(11-21) grain boundary in Ru with a vacancy at the loose site in a 2-fold supercell / PET-MAD (a learned potential) / ΔE_seg per defect: -0.624 eV / EGB: 1.31 J m-2 / grain boundary excess volume: 0.244 Å
boron-decorated Σ17(530) boundary in molybdenum (second structure, solute atoms inserted in cavities 1 and 3) / PET-MAD (a learned potential) / ΔE_seg per defect: -2.45 eV / EGB: -0.751 J m-2 / grain boundary excess volume: 0.570 Å
oxygen on -4.9%-strained Be_ML/Co(0001) / r2SCAN (VASP) / oxygen adsorption energy (θ = 1/4 ML): -4.22 eV / E_ads(O) from 1/4 to 1/2 ML: -4.56 eV / adsorption energy of oxygen on increasing the coverage from 1/2 to 1 ML: -3.63 eV
Si/amorphous Hf0.50Si0.50 interface (sample 4) with In in place of Si at site 4 of layer 2 (neighboring atoms: 1 Hf and 4 Si) / a tunnelling model on r2SCAN (VASP, relaxed, k points: 4, spin orbit: False) / log10(contact resistivity in ohm-cm²): -8.88
gallium replacing silicon at site 2 (surrounded by 2 Ge and 2 Si) in atomic layer 2 of sample 1 of an amorphous Ni0.50(Si,Ge)0.50 contact on Si0.5Ge0.5 / r2SCAN (VASP, relaxed) / segregation energy ΔE_seg vs. bulk: -0.334 eV / change in electron Schottky barrier height: 0.288 eV / dopant-induced volume change ΔV: -0.704 Å3
chemisorbed O on 1 ML Ag/Au(111) / BEEF-vdW (Quantum ESPRESSO) / oxygen adsorption energy (θ = 1/4 ML): -0.261 eV / work-function change Δφ at 1/4 monolayer: 1.3 eV / ν(O–surface) at 1/4 ML coverage: 350 1/cm
C migration along O-Si⁴⁺-O at the Si(110)/SiO2 interface under +3.2% strain (model A, around site 8, Si-O-Si angles 129° and 153°) / r2SCAN (VASP, relaxed, arrangements: 3, test path: True) / ΔE of the hop: -0.284 eV / activation barrier Ea for the diffusion jump: 2.31 eV
Σ13(320) boundary of Mo with S segregated to the compact substitutional site / r2SCAN / ΔE_seg per defect: -2.46 eV / grain boundary excess volume: 0.464 Å / GB resistance-area product (RA): 0.8466 fΩ m²